According to PET-MAD-S 1.6 (machine-learned potential), B2 YZn (+2% equibiaxial strain in (111)) has a lowest zone-center optical phonon frequency (negative if imaginary) of 129.2 cm^-1.
According to PET-OMat-S+D3(BJ) (machine-learned potential), Ga6N5P (P-6m2) has a lowest zone-center optical phonon frequency (negative if imaginary) of -325.4 cm^-1.
At the r²SCAN level, AlN2Sc (No. 156) (lattice fixed to that of GaAlN2) shows a lowest zone-center optical phonon frequency (negative if imaginary) of 185.8 cm^-1, an average electronic part of the relative permittivity of 5.386, a static refractive index n(0) averaged over directions of 2.321 and an optical anisotropy Δn (n_e − n_o) of -0.041.
According to GGA-PBEsol, C14 Cr2Ta has a lowest zone-center optical phonon frequency (negative if imaginary) of 86.11 cm^-1.
At the GGA-PBEsol level, GeO8SiSn2 (No. 65) (-1.5% equibiaxial strain in (010)) shows a lowest zone-center optical phonon frequency (negative if imaginary) of 93.35 cm^-1, an average electronic part of the relative permittivity of 4.190 and a static refractive index n(0) averaged over directions of 2.047.
At the GGA-PBE level, L10 AuCu (No. 123) shows a lowest zone-center optical phonon frequency (negative if imaginary) of 143.4 cm^-1.
According to GGA-PBEsol, RhIrO4 (Cmmm) (at 16 GPa) has a lowest zone-center optical phonon frequency (negative if imaginary) of 114.8 cm^-1.
According to PET-MAD-S 1.6 (machine-learned potential), S5TaV (No. 65) has a lowest zone-center optical phonon frequency (negative if imaginary) of -208.9 cm^-1.
At the GFN1-xTB (tight binding) level, MoNbS4 (No. 160) shows a lowest zone-center optical phonon frequency (negative if imaginary) of 19.70 cm^-1.
At the PET-OMat-S (machine-learned potential) level, HfO5W (No. 25) shows a lowest zone-center optical phonon frequency (negative if imaginary) of 19.18 cm^-1.
According to GGA-PBEsol, Al2As2GaSb (No. 44) has a lowest zone-center optical phonon frequency (negative if imaginary) of 66.42 cm^-1.
According to GGA-PBEsol, matlockite (ClFPb) (at 4 GPa) has a lowest zone-center optical phonon frequency (negative if imaginary) of 54.97 cm^-1, an average electronic part of the relative permittivity of 4.967, a static refractive index n(0) averaged over directions of 2.229 and an optical anisotropy Δn (n_e − n_o) of -0.136. When ClFPb (matlockite, P4/nmm) at ambient pressure is measured, the refractive index is 2.1 (at 589 nm).